Computed values

We ran r2SCAN on carbon on the oxygen site complexed with potassium in an interstitial position (C_O–K_i) in quartz (silicon dioxide) (P3221, no. 154) (spin magnetic moments of 1 and 2 μB in charge states +2 and +1, respectively, metastable in charge state +1) (remark: it has rearranged away from the named sites; a lower electronic state was found; from an extrapolated curve; such values missed their lab check) and found that its relaxation energy (charge +2, from the geometry of charge +1) is 2.18 eV.